Simulation summary

W2N (I41/amd), free-standing 0.48 nm diameter [001] nanowire, 12 atoms per repeat, as W8N4 / r²SCAN / N_broken/N_bulk for bonds no longer than 2.53 Å in the ideal cut 33 % / ratio of undercoordinated to total atoms N_uc/N_tot for the ideal bulk truncation 100 %
Pd2Si (palladium silicide) (P-62m), free-standing wire, 0.96 nm across and running along [2-1-10],, Pd22Si11 per period, 33 atoms in total / r²SCAN / N_broken/N_bulk for bonds no longer than 3.06 Å in the ideal cut 26 % / ratio of undercoordinated to total atoms N_uc/N_tot for the ideal bulk truncation 73 %